According to vdW-DF3-opt1, a (110)-oriented surface of BaZn (space group #221) (16.9 Å film) has a workfunction of 2.7 eV.
At the DFT-r2SCAN level, the (100) surface of Sc4AsTe3 (space group I4/mmm) (14.2 Å film) shows a workfunction of 3.2 eV.
At the r2SCAN+SOC level, a (10-10)-oriented surface of Mg3IrCu2 (space group #164) (11.4 Å film) shows a workfunction of 3.8 eV.
According to v2-sregTM, a (100)-oriented surface of Ca2Cu3O5 (space group #65) (7.7 Å film) has a workfunction of 4.6 eV.